We ran r2SCAN with semicore states on an O atom (bonded to 2 In and 1 Zn at 1.87 to 2.06 Å) in a-In–Ga–Zn–O with cation ratio In:Ga:Zn = 3:1:2 (quenched sample no. 2, free of defects) (remark: such values missed their lab check; a learned potential made the glass) and found that its nuclear quadrupole coupling constant C_Q of ¹⁷O is 3.39 MHz. We ran r2SCAN+rVV10 on the reaction Si-O + H2 → Si-H + H-O of one molecule with one Si-O bond in Si<sub>30</sub>C<sub>10</sub>O<sub>55</sub>H<sub>30</sub> model of organosilicate glass (SiCOH) with a methyl-to-silicon ratio of 1:3 (in the product state after cleavage of one typical Si–O bond (length 1.6 Å, Si–O–Si angle 164°, Si center bound to 4 O, departing O to 2 Si)) (remark: the glass is a bond-switching model) and found that its Si···O separation of the attacked centre and the leaving atom is 3.11 angstrom, its distance from the molecule-derived attacking H to the attacked Si site is 1.45 angstrom, its distance between the attacking H of the molecule and the transferred H is 2.87 angstrom and its distance between the leaving O and the transferred H is 0.97 angstrom.